Calculated properties

When Cs8Mg4SbAs3I4 (P1) is calculated with AM05 (remark: doubtful: it includes the strain energy of another functional's geometry), the mixing enthalpy with respect to Ima2 Cs2MgAsI and Ima2 Cs2MgSbI is 0.034 meV/atom.